Crystal	System	Functional	Remark	Result
a-HfO2 (6.7 OH/nm²)	reaction Hf(NEtMe)4 → HfC12H32N4(H)* (in which the surface's O-H bond parts, with what it took from the surface in brackets; Hf(NEtMe)4 = tetrakis(ethylmethylamido)hafnium) at a full inhibitor layer of (dimethylamino)trimethylsilane (bound by SiMe3(NMe2) + H* → SiC3H9* + C2H7N; 2.5 per nm²), less one molecule per cell,, 1.19 nm² of surface per supercell	HSE06-D3(BJ)//r2SCAN+rVV10	not checked against measurements; one patch of a glass that a learned potential made	transition-state energy (relative to the separated reactants) -0.57 eV; shift of the transition-state energy by the inhibitor (inhibited less uninhibited surface, each at its best site) 1.18 eV
amorphous Al2O3 with 7.2 OH per nm²	reaction O-H* + WCl5 → O-WCl4* + HCl at a full inhibitor layer of acetylacetone (enol) (bound by Hacac + OH* → C5H7O2* + H2O; 3.6 per nm²), less one molecule per cell,, 1.11 nm² cell	optB88-vdW//r2SCAN+rVV10	not checked against measurements; one patch of a glass that a learned potential made; the slab has a lower form; the top may be a constrained point on the way into the layer	transition-state energy (relative to the separated reactants) -0.72 eV; shift of the transition-state energy by the inhibitor (inhibited less uninhibited surface, each at its best site) 0.68 eV
a-Si3N4 with an areal density of 4.3 per nm² for NH2 and 4.3 per nm² for NH	reaction N-H* + Mo(MeCp)(CO)2(NO) → N-Mo(CO)2(NO)* + MeCpH (Mo(MeCp)(CO)2(NO) = dicarbonyl(methylcyclopentadienyl)(nitrosyl)molybdenum) at a full inhibitor layer of acetic acid (bound by AcOH + NH2* → C2H3O2* + NH3; 4.3 per nm²), less one molecule per cell,, 1.16 nm² of surface per supercell	ωB97M-V//r2SCAN+rVV10	not checked against measurements; its edge-sharing tetrahedra may be unusually reactive; one patch of a glass that a learned potential made; the slab has a lower form	transition-state energy (relative to the separated reactants) 1.73 eV; activation barrier (from the adsorbed state) 2.70 eV; shift of the transition-state energy by the inhibitor (inhibited less uninhibited surface, each at its best site) 0.87 eV; reaction energy (from the separated reactants to the adsorbed products) 1.02 eV; reaction energy (from the separated reactants to the separated products) 1.03 eV
a-SiO2 (4.1 OH/nm²)	reaction [C2H3O2]* + Hf(NEtMe)4 → NEtMe* + [C2H3O2]Hf(NEtMe)3 (Hf(NEtMe)4 = tetrakis(ethylmethylamido)hafnium) at a full inhibitor layer of acetic acid (bound by AcOH + OH* → C2H3O2* + H2O; 3.4 per nm²), less one molecule per cell,, 1.45 nm² of surface per supercell	ωB97M-V//r2SCAN+rVV10	not checked against measurements; from a constrained structure, not a true saddle; one patch of a glass that a learned potential made; the slab has a lower form	transition-state energy (relative to the separated reactants) -0.60 eV; activation barrier (from the adsorbed state) 0.41 eV